We ran DFT-r2SCAN on C2InSeZr4 in P-6m2 and found that its computed band gap is 0.00 eV.
When CaMo2O5 in P21/m ((100) biaxial strain, ε = +3%) is calculated with LDA+U, the computed band gap is 0.00 eV.
When Ga2Se2Te in I41md is calculated with DFT-HSE06, the computed band gap is 2.62 eV.
When Al2As3Ga in Pmn21 is calculated with DFT-HSE06, the computed band gap is 2.04 eV.
We ran PBE0 on Ba4Se3Te in I4/mmm (-0.5% uniaxial strain along [110]) and found that its computed band gap is 3.30 eV.
When Al2As3Ga2Sb in Cmm2 is calculated with DFT-HSE06, the computed band gap is 1.15 eV.
When Cr5Ta in P6/mmm is calculated with DFT-HSE06, the computed band gap is 0.00 eV.
When CrV5 in P4/mmm (at the lattice parameters of Ta5Cr) is calculated with DFT-PBEsol (remark: doubtful), the computed band gap is 0.00 eV.